Calculated properties

With DFT (r2SCAN), we obtain for Cu2Al2TeSe3 in C2 (at 600 K) a heat-carrier mean free path (median) of 66 nm, a median phonon group velocity (heat-carrying modes) of 2.5 km s⁻¹ and a median phonon scattering time for heat-carrying modes of 28 ps.
Calculations on Tl2Nb3Br9 in C2/m (at 300 K) with r2SCAN+rVV10 yield a heat-carrier mean free path (median) of 17 nm, a median phonon group velocity (heat-carrying modes) of 1.2 km s⁻¹ and a median phonon scattering time for heat-carrying modes of 13 ps.
With r2SCAN+rVV10, we obtain for defect chalcopyrite ZnAl2Te4 (at 300 K) a heat-carrier mean free path (median) of 94 nm, a median phonon group velocity (heat-carrying modes) of 1.9 km s⁻¹ and a median phonon scattering time for heat-carrying modes of 45 ps.
Calculations on GeSi2Se6 in C2/c (at 300 K) with r2SCAN+rVV10 yield a heat-carrier mean free path (median) of 31 nm, a median phonon group velocity (heat-carrying modes) of 1.8 km s⁻¹ and a median phonon scattering time for heat-carrying modes of 16 ps.